Simulation summary

With r2SCAN+rVV10 on rescaled r2SCAN geometries, we obtain for the V_Ta–H complex in Ta₅N₆ in P6₃/mcm (the lowest of the inequivalent Ta sites, H next to 1 N) (remark: not checked against measurements; the real crystal is probably full of vacancies, unlike this ideal one; a site further from the vacancy may bind it more) a binding energy of interstitial hydrogen to the vacancy excluding ZPE (positive for attraction) of 0.09 eV and an Eb(H–vacancy) for interstitial H (positive = bound, incl. r²SCAN ZPE) of 0.14 eV.